AgCu in R$\bar{3}$m was studied in PBEsol, where its near-Fermi-level density of states (DOS, window half-width ≈ 0.4 eV) equals 0.304 states/eV per atom. A (010)-oriented surface of FeCo$_{6}$Ga$_{3}$ in P2$_{1}$/m (6.0 Å film) was studied in r2SCAN, where its mean nearest-neighbor separation equals 2.407 Å, its z$_{max}$ − z$_{min}$ of the slab's atomic positions equals 4.461 Å and its minimum atomic pair distance r$_{min}$ equals 2.366 Å. Within HSE06, a (110)-cut slab of Ba$_{3}$Ag$_{5}$ (about 9 Å thick, with Ca for the outermost Ba) is found to have a computed VBM–CBM gap of 0.00 eV. Within GAM, a B$_\text{Si}$ center (site 1 of 3) in ordered Sn$_{0.4}$Si$_{0.6}$ in I$\bar{4}$m2 (16.7% B) is found to have a computed E$_{LUMO}$ − E$_{HOMO}$ of 0.000 eV. Within SCAN+rVV10, the (110) surface of NaCdAs in F-43m (18.4 Å film) (remark: doubtful: it includes the strain energy of another functional's geometry) is found to have a γ$_{surf}$ of 0.49 J/m². Ti3SnH in Pm-3m was studied in PBEsol, where its near-Fermi-level density of states (DOS, window half-width ≈ 0.4 eV) equals 1.027 states/eV per atom. Within optB88-vdW, a neutral V$_\text{H}$ center in CsRbHCl in R3m (28-atom cell) is found to have a total spin moment m$_{s}$ of the cell of 1 μB and a maximum atom-resolved spin moment of 0.129 μB. An As$_\text{Si}$ center in V$_{3}$C$_{2}$Si in P6$_{3}$/mmc (1 in 8) was studied in r2SCAN, where its near-Fermi-level density of states (DOS, window half-width ≈ 0.4 eV) equals 0.676 states/eV per atom. An I$_\text{Te}$ center (site 1 of 4) in HfZrTa$_{2}$Te$_{8}$ in P$\bar{3}$m1 (1 in 24) was studied in r2SCAN+D3(BJ), where its substitution energy equals -0.40 eV. A neutral V$_\text{Ga}$ center (next to 1 Ga, 2 S and 1 Se) in In$_{2}$Ga$_{2}$SSe$_{3}$ in Pm (32-atom cell) was studied in r2SCAN+D3(BJ) (remark: doubtful: the moment doesn't fit the electron count, so bands are partly filled on this k-mesh), where its total spin moment m$_{s}$ of the cell equals 0.852 μB and its maximum atom-resolved spin moment equals 0.126 μB. A (110)-oriented surface of Ir$_{5}$CoAl$_{4}$ in P4/mmm (6.3 Å film) was studied in PBEsol+DMFT, where its maximum PM-phase persistent d-shell moment equals 1.698 μB and its max. d-shell μ$_{inst}$ equals 1.942 μB. Within r2SCAN+SOC, a (001)-oriented surface of Ti$_{2}$TaW$_{2}$Mo$_{4}$ in C2/m (6.7 Å film) (remark: doubtful: it includes the strain energy of another functional's geometry) is found to have a γ$_{surf}$ of 2.76 J/m².